Formula & Symmetry & Functional & VB1–VB2 splitting [eV] \\
\hline
RbInBr$_6$ & P1, no. 1 & r2SCAN+rVV10 & 0.06 \\
NaTlMgF$_6$ & P4$_2$nm, no. 102 & r2SCAN meta-GGA & 0.00 \\